Task: estimate the HSE06-D3(BJ)//r²SCAN+rVV10 result for the ligand transfer F* + BCl3 → Cl* + BFCl2, which hands Cl to a top Ca atom (originally bonded to 7 F) on (111)-oriented CaF₂ surface (1.52 nm^2 surface supercell) (remark: r2SCAN+rVV10 missed its lab check on barriers; a lower path may exist; a more strongly bound state lies off this path; the saddle may be that of another motion).
Answer: overall energy barrier, desorption included (largest energy rise from any state to any later state) 0.59 eV

Task: estimate the rev-vdW-DF2 result for chlorine outdiffusion at the titanium (0001) surface (absorbed Cl (up to 2.15 Å deep) to adsorbed, each in its lowest-energy site, 1.9 atoms/nm²) (remark: not checked against measurements; magnetic, but relaxed without spin).
Answer: ZPE-uncorrected overall barrier 0.13 eV, ZPE-corrected barrier minus uncorrected barrier -0.02 eV and frequency factor at 300 °C 6.2e+12 s⁻¹

Q: What does r²SCAN+rVV10 give for the ligand transfer F* + HBr → Br* + HF, which hands Br to a top Zr atom (originally bonded to 6 F) on (100) crystal plane of beta-phase ZrF₄, as a surface (1.54 nm^2 surface supercell) (remark: this method missed its lab check on barriers; a barrierless path may exist; a more strongly bound state lies off this path)?
A: The overall energy barrier, desorption included (largest energy rise from any state to any later state) is 0.88 eV.

Task: estimate the RPBE//r²SCAN+rVV10 result for the reaction O-H* + O-Zr(NMe2)3* → (O)2Zr(NMe2)2* + HNMe2 (later ligand exchange; following O-H* + Zr(NMe2)4 → O-Zr(NMe2)3* + HNMe2; the grafted Zr is bonded to one O and two OH of the surface) on hydroxylated α-Al2O3(0001), with 15.3 bridging OH per nm² (1.37 nm² cell) (remark: r2SCAN+rVV10 missed its lab check on barriers; the path ends above the lowest product, and the step's own rise may be far lower).
Answer: overall activation energy, largest rise from any state to a later one, with desorption included 0.19 eV